First-principles data

crystal  symmetry  system  method  remark  result
Na2CdCl4  Pbam, #55  -  r2SCAN  -  electron Frohlich coupling 3.41; electron polaron binding 96 meV; electron polaron mass 0.91 m_e; mean longitudinal polar phonon 27 meV
magnesium aluminium oxide spinel  -  hole carriers  PBEsol on HSE06 bands+SOC  -  drift mobility at 300 K 3.7 cm²/(V s); weighted mobility at 300 K 210 cm²/(V s); diffusion coefficient at 300 K 0.096 cm²/s; momentum relaxation time at 300 K 9.1 fs; acoustic branches share of resistance to nearest 5 percent 20; conductivity mass at 300 K 4.3 m_e
SrRhTeO6  P312, #149  -  r2SCAN  -  calculated least direct gap 0.36 eV; calculated band gap with spin-orbit coupling 0.32 eV
Ga2Al2As2O9  Pbam, #55  conduction electrons  r2SCAN+SOC  -  Seebeck coefficient at 600 K (doping 1e+18 per cm³) -563 μV/K; Seebeck coefficient at 600 K (doping 1e+19 per cm³) -366 μV/K; Seebeck coefficient at 600 K (doping 1e+20 per cm³) -180 μV/K; Seebeck coefficient at 600 K (doping 1e+21 per cm³) -52 μV/K
RbVO2(SO4)  P212121  -  r2SCAN  without LO-TO splitting  highest zone-center phonon 1311 cm-1
alpha-V3S  -  temp. 600 K  r2SCAN  -  median free path (heat carriers) 30 nm; median speed (heat carriers) 3.9 km/s; median lifetime (heat carriers) 5.8 ps
magnesium pyrovanadate  C2/c, #15  hole carriers  HSE06+SOC  The holes are so heavy that they may hop rather than move in bands, which the calculation assumes  Seebeck coefficient at 300 K (doping 1e+18 per cm³) 748 μV/K; Seebeck coefficient at 300 K (doping 1e+19 per cm³) 550 μV/K; Seebeck coefficient at 300 K (doping 1e+20 per cm³) 353 μV/K; Seebeck coefficient at 300 K (doping 1e+21 per cm³) 164 μV/K
Sr2YCu2CoO7  Ima2  -  r2SCAN+U  -  spontaneous polarisation 20.5 μC/cm²; switching barrier upper bound 40.1 meV/atom
GaZr4N3  P6_3/mmc, #194  -  r2SCAN  -  highest mode slope 3.8 cm-1/GPa; highest mode Gruneisen parameter 1.38; least Gruneisen parameter of modes from 50 cm-1 1.08; bulk modulus 193 GPa
PbZnF6  R-3, #148  conduction electrons  HSE06+SOC  -  Seebeck coefficient at 900 K (doping 1e+18 per cm³) -581 μV/K; Seebeck coefficient at 900 K (doping 1e+19 per cm³) -384 μV/K; Seebeck coefficient at 900 K (doping 1e+20 per cm³) -196 μV/K; Seebeck coefficient at 900 K (doping 1e+21 per cm³) -61 μV/K
SrZnF4  Cmc2_1, #36  -  r2SCAN  signs depend on the cell's orientation  Pockels coefficient (r42) 2.71 pm/V; Pockels coefficient (r23) 1.32 pm/V; Pockels coefficient (r33) -0.93 pm/V; Pockels coefficient (r13) -0.58 pm/V; Pockels coefficient (r51) 0.09 pm/V
YCuSe2  C2/m, #12  -  r2SCAN  -  formation energy -1.43 eV/atom